According to r²SCAN, He migration by the interstitial mechanism in RuSi in Pm-3m (at the highest saddle for diffusion in three dimensions, He next to 2 Ru and 3 Si) has a d_min(He-Ru) of 1.81 Å, a d_min(He-Si) of 1.94 Å, a He offset from the nearest ideal Ru position of 1.54 Å and a jump length λ of the helium atom of 1.39 Å.